Calculated properties

Q: What does HSE give for HfSSe in P-3m1?
A: The computed smallest direct gap is 1.724 eV.

Task: estimate the HSE result for K5LiSe3 in P-62m.
Answer: computed smallest direct gap 2.246 eV

Task: estimate the PBE0@PBE result for Pb2AlNbO6 in P4/mmm (+3.6% biaxial strain in the (110) plane, other dimensions held).
Answer: computed smallest direct gap 3.345 eV

Q: What does RPBE give for a sheet of ReMoSe4 (on the lattice of MoReS4)?
A: The vacuum work function is 4.14 eV.